r²SCAN predicts that the (0 0 1) surface of Sr₂NiSi₂ in C2/m (spin-restricted) has a work function of 2.4 eV.
r²SCAN predicts that the (2 1 0) surface of ScPtGe in Pnma has a work function of 3.9 eV.
r²SCAN gives the (11-20) surface of TiSn2 in P6222 a work function of 4.1 eV.
r2SCAN+rVV10 gives the (101̄2) surface of LiPtBi in P6₃/mmc a work function of 4.0 eV.
r²SCAN gives the (1 0 0) surface of Sr₄Ti₄O₁₁ in Amm2 a work function of 2.0 eV.
r²SCAN gives the (1 0 2) surface of MnSi₂ in I4/mmm a work function of 4.8 eV.
r²SCAN gives the (112̄0) surface of Pt₃Te₈ in R3̄ a work function of 4.7 eV.
r²SCAN predicts that the (1 1 2) surface of ordered HfGa₀.₅Al₀.₅ in C2/m has a work function of 4.5 eV.